Task: estimate the r²SCAN+rVV10 result for wurtzite AlN with Ca on 8.33% of the cation sites and Si on 8.33% of the cation sites ((0001) film at +2% biaxial strain, one quasi-random Al40Ca4Si4N48 cell).
Answer: density 3.175 g/cm³, effective polar phonon frequency (perpendicular to c) 601 cm-1 and effective polar phonon frequency (along c) 558 cm-1